Q: What does DFT (r2SCAN) give for N-site-doped GaN (P63mc, [Bi]/([Bi]+[N]) = 2.78%, N_Bi = 1.2×10²¹ cm⁻³) (periodically repeated neutral impurity with 3m point symmetry, at the pure host's r2SCAN lattice constants) (remark: not checked against measurements)?
A: The mean nearest-neighbor distance of Bi is 2.391 Å, the shortest nearest-neighbor distance of Bi is 2.385 Å, the longest nearest-neighbor distance of Bi is 2.408 Å, the displacement of Bi from the lattice site is 0.13 Å and the mean nearest-neighbor distance of the replaced atom in the undoped host is 1.948 Å.